Computed values

Crystal  Space group  System  Theory  Remark  Result  experimental value
CoNi₂B  Pnma  -  DFT (r2SCAN)  -  volume per atom 9 Å3/atom  -
manganous ferrite (MnFe₂O₄)  Imma  -  r²SCAN+U  -  bulk modulus K 182 GPa  MnFe2O4 (spinel, Fd-3m): bulk modulus 185 GPa
Fe₃Co₂Ni  P4/mmm  double counting: fixed, bands: pbesol, kelvin: 600  PBEsol+DMFT at 600 K with a fixed double counting  -  magnetic-ion contribution to the states at the poorer edge of the DMFT gap (0 if there is no gap or a wide band sets it) 0.00 %; DMFT lasting moment m averaged over the Fe sites 2.41 Bohr magnetons  -
Li₂SrCr₂Se₅  P2₁/m  -  DFT (r2SCAN)  -  theoretical minimum direct band gap 0.91 eV  -
VSbP  P2/m  -  r²SCAN+rVV10  the magnetic order is undecided  total magnetic moment per atom 0.0 μB/atom  -
germanium(II) sulfide (GeS)  R3̄m  -  r²SCAN+rVV10  -  formation energy -0.3 eV/atom  GeS (Pnma): formation enthalpy -69 kJ/mol (298 K)
SnGeO  P-1  -  r²SCAN+rVV10  -  ρ_calc 5.90 g/cm3; energy above the convex hull of competing phases 99 meV per atom; cohesive energy 4.34 eV/atom; density of states at the Fermi level 0.09 per eV per atom  -
AuGeNbO5  P3  -  DFT (r2SCAN)  -  volume per atom 12 Å3/atom  -